First-principles data

When Hf2MoSe8W [No. 25] is calculated with MACE-MPA-0 (machine-learned potential) (remark: doubtful: it includes the strain energy of another functional's geometry), the energy of mixing from WMo3Se8 and WHf3Se8 in the Pmm2 structure is 28.88 meV/atom.